First-principles data

Crystal & System & Functional & Remark & Result \\
\hline
CH3OH* → CH2OH* + H* on Ru(0001) precovered with 5.9 Cl/nm² & 1.02 nm² cell & harmonic transition-state theory on RPBE//rev-vdW-DF2 & - & log10 of the forward rate coefficient in s⁻¹ at 200 °C 2.2; log10 of the forward rate coefficient in s⁻¹ at 300 °C 3.9; log10 of the forward rate coefficient in s⁻¹ at 400 °C 5.2; log10(k_rev/s⁻¹) at 300 °C, per site at unit coverages 7.9 \\
dissociation of adsorbed Rh(acac)(CO)2 into Rh(CO)2* and acac* on rhodium(111) bearing a CH3 precoverage of 6.4 nm⁻² & 1.57 nm² cell, acac: acetylacetonate & harmonic transition-state theory on r²SCAN+rVV10//rev-vdW-DF2 & the same calculation in rev-vdW-DF2 missed its lab check on clean surfaces' barriers; DFT didn't follow the whole path; the slab's lower magnetic state isn't used; may be too fast, as any rise to the separated fragments isn't counted & log10 of the forward rate coefficient in s⁻¹ at 200 °C -16.1; log10 of the forward rate coefficient in s⁻¹ at 300 °C -11.3; log10 of the forward rate coefficient in s⁻¹ at 400 °C -8.0 \\